DFT results

With TASK, we obtain for an O vacancy with added 2 H near the interface of SiO2 on the polar faces of 4H-SiC (5.0 Å into a-SiO₂ from interface 1 (a-SiO₂ on Si-face (0001) 4H-SiC)) (remark: one site in one model; one charge is only metastable; the passivant doesn't stay bonded at the defect; the same calculation in HSE06 missed its lab check) an ε(+4/+3) − E_VBM, 4H-SiC of -0.54 eV, an ε(+4/+2) − E_VBM, 4H-SiC of -2.22 eV, an ε(+3/+2) − E_VBM, 4H-SiC of -3.90 eV, an ε(+2/0) − E_VBM, 4H-SiC of -0.75 eV and an ε(+1/0) − E_VBM, 4H-SiC of -3.27 eV.